Simulation summary

Calculations on the reaction of Mo(CH₂CHCH₂)₄(g) with 2 H₂(g) to give Mo(s) and 6 C₂H₄(g) with rev-vdW-DF2 (remark: this method missed its lab check, putting depositions too far uphill) yield a ZPE-uncorrected reaction energy (electronic energies only) of 0.70 eV, a reaction free energy at 200 °C with each gas at 1 bar of -2.23 eV, a reaction free energy at 300 °C with each gas at 1 bar of -2.84 eV and a reaction free energy at 400 °C with each gas at 1 bar of -3.43 eV. With RPBE//rev-vdW-DF2, we obtain for the reaction Ru(tmm)(CO)3(g) + 2 N2H4(g) → Ru(s) + 2 C2H4(g) + 3 CO(g) + 3 H2(g) + 2 N2(g) (tmm: trimethylenemethane) (remark: this method missed its lab check, putting depositions too far uphill) a ZPE-uncorrected reaction energy (electronic energies only) of 1.40 eV, a reaction free energy at 200 °C with each gas at 1 bar of -4.32 eV, a reaction free energy at 300 °C with each gas at 1 bar of -5.29 eV and a reaction free energy at 400 °C with each gas at 1 bar of -6.27 eV. With RPBE//rev-vdW-DF2, we obtain for the reaction Ir(MeCp)(cod)(g) + 14 NH3(g) → Ir(s) + 14 HCN(g) + 47/2 H2(g) (cod: 1,5-cyclooctadiene) (remark: this method missed its lab check, putting depositions too far uphill) a ZPE-uncorrected reaction energy (electronic energies only) of 27.96 eV, a reaction free energy at 200 °C with each gas at 1 bar of 7.86 eV, a reaction free energy at 300 °C with each gas at 1 bar of 4.80 eV and a reaction free energy at 400 °C with each gas at 1 bar of 1.69 eV. Calculations on the net deposition reaction TiI₄ (g) + 4 SiH₂I₂ (g) -> TiSi₂ (s) + 2 SiI₂ (g) + 8 HI (g) with rev-vdW-DF2 (remark: this method missed its lab check, putting depositions too far uphill) yield a ZPE-uncorrected reaction energy (electronic energies only) of 7.57 eV, a reaction free energy at 200 °C with each gas at 1 bar of 4.09 eV, a reaction free energy at 300 °C with each gas at 1 bar of 3.46 eV and a reaction free energy at 400 °C with each gas at 1 bar of 2.82 eV. With optB88-vdW//rev-vdW-DF2, we obtain for the reaction Rh(CH2CHCH2)(CO)2(g) + 17/2 O3(g) → Rh(s) + 3 CO2(g) + 2 CO(g) + 17/2 O2(g) + 5/2 H2O(g) (remark: this method missed its lab check, putting depositions too far uphill) a ZPE-uncorrected reaction energy (electronic energies only) of -28.43 eV, a reaction free energy at 200 °C with each gas at 1 bar of -32.67 eV, a reaction free energy at 300 °C with each gas at 1 bar of -33.58 eV and a reaction free energy at 400 °C with each gas at 1 bar of -34.46 eV. With rev-vdW-DF2, we obtain for the reaction Ni(CH2CHCH2)2(g) + 6 SiH2I2(g) → NiSi2(s) + 4 SiHI3(g) + 2 CH3CHCH2(g) + 3 H2(g) (remark: this method missed its lab check, putting depositions too far uphill) a ZPE-uncorrected reaction energy (electronic energies only) of -3.14 eV, a reaction free energy at 200 °C with each gas at 1 bar of -4.01 eV, a reaction free energy at 300 °C with each gas at 1 bar of -4.20 eV and a reaction free energy at 400 °C with each gas at 1 bar of -4.41 eV. Calculations on the reaction 1/2 RuSi(s) + SiH3N(CH3)2(g) → 1/4 Ru2Si3(s) + 1/4 Si3N4(s) + 1/2 H2(g) + 2 CH4(g) with r2SCAN+rVV10//rev-vdW-DF2 (remark: not checked against measurements) yield a ZPE-uncorrected reaction energy (electronic energies only) of -3.50 eV, a reaction free energy at 200 °C with each gas at 1 bar of -4.17 eV, a reaction free energy at 300 °C with each gas at 1 bar of -4.30 eV and a reaction free energy at 400 °C with each gas at 1 bar of -4.44 eV.